We ran r²SCAN+rVV10 shifted to the HSE06 gap on Al₂SeTe₂ (space group Imm2) and found that its index of refraction for a-polarized light (589 nm) is 2.74, its index of refraction for b-polarized light (589 nm) is 2.74 and its index of refraction for c-polarized light (589 nm) is 2.73.

We ran r²SCAN shifted to the HSE06 gap on AsHSrZn (space group P3m1) and found that its refractive index for 589 nm light polarised normal to the c axis is 3.41 and its index of refraction for c-polarized light (589 nm) is 2.97.

We ran r²SCAN+U shifted to the HSE06 gap on MgO₁₀P₂V₂ (space group C2/m) and found that its index of refraction for b-polarized light (589 nm) is 1.73, its 589 nm index of refraction with vibration direction nearly normal to (001) is 1.75 and its refractive index at 589 nm in a direction 5° from the a axis is 1.94.

We ran r²SCAN shifted to the HSE06 gap on CsH₆PbRh (space group P3m1) and found that its refractive index for 589 nm light polarised normal to the c axis is 2.43 and its index of refraction for c-polarized light (589 nm) is 2.06.

We ran r²SCAN shifted to the HSE06 gap on melilite-type Ca₂Ge₂O₇Zn and found that its refractive index for 589 nm light polarised normal to the c axis is 1.74 and its index of refraction for c-polarized light (589 nm) is 1.79.

When C₆H₁₃FO₅ (space group P2₁) is calculated with r²SCAN+rVV10 shifted to the HSE06 gap, the 589 nm index of refraction with vibration direction nearly normal to (001) is 1.55, the refractive index at 589 nm in a direction 6° from the a axis is 1.57 and the index of refraction for b-polarized light (589 nm) is 1.58.

When Mn₃O₆Zn (space group P2₁/c) is calculated with r²SCAN+U shifted to the HSE06 gap, the refractive index at 589 nm in a direction 58° from the a axis is 2.38, the index of refraction for b-polarized light (589 nm) is 2.60 and the refractive index (589 nm, 28° from c) is 2.69.

We ran r²SCAN shifted to the HSE06 gap on AgCeF₆Rb (space group P312) and found that its refractive index for 589 nm light polarised normal to the c axis is 1.56 and its index of refraction for c-polarized light (589 nm) is 1.47.

We ran r²SCAN+rVV10 shifted to the HSE06 gap on DyRb₂Se₄Tm (space group P2/m) and found that its refractive index n for 589 nm light polarised normal to (001) is 2.31, its index of refraction for b-polarized light (589 nm) is 2.45 and its index of refraction for a-polarized light (589 nm) is 2.45.

When NiTiF6 (space group R-3) is calculated with r²SCAN+U shifted to the HSE06 gap, the refractive index for 589 nm light polarised normal to the c axis is 1.64 and the index of refraction for c-polarized light (589 nm) is 1.65.

When AuFrKSb (space group P2₁/m) is calculated with r²SCAN+rVV10 shifted to the HSE06 gap, the refractive index at 589 nm in a direction 9° from the a axis is 2.82, the 589 nm index of refraction with vibration direction nearly normal to (001) is 3.80 and the index of refraction for b-polarized light (589 nm) is 3.82.

We ran r²SCAN+rVV10 shifted to the HSE06 gap on HfSe2 (space group R-3m) and found that its refractive index for 589 nm light polarised normal to the c axis is 4.09 and its index of refraction for c-polarized light (589 nm) is 2.97. Experiment gives HfSe2 (P-3m1) a refractive index of 2.84.

When PbS₄SiSr (space group P2₁/m) is calculated with r²SCAN shifted to the HSE06 gap + spin-orbit coupling, the refractive index at 589 nm in a direction 4° from the a axis is 2.58, the index of refraction for b-polarized light (589 nm) is 2.71 and the 589 nm index of refraction with vibration direction nearly normal to (001) is 2.72.

We ran r²SCAN+rVV10 shifted to the HSE06 gap on C8H18N4O3 (space group C2/c) and found that its refractive index at 589 nm in a direction 58° from the a axis is 1.63, its index of refraction for b-polarized light (589 nm) is 1.64 and its refractive index (589 nm, 32° from c) is 1.66.

When BaTa2O6 (space group P-31m) is calculated with r²SCAN shifted to the HSE06 gap, the refractive index for 589 nm light polarised normal to the c axis is 1.97 and the index of refraction for c-polarized light (589 nm) is 1.90.

When Ba₂O₇Si₂Zn (space group C2/c) is calculated with r²SCAN shifted to the HSE06 gap, the refractive index at 589 nm in a direction 47° from the a axis is 1.71, the refractive index (589 nm, 26° from c) is 1.72 and the index of refraction for b-polarized light (589 nm) is 1.73.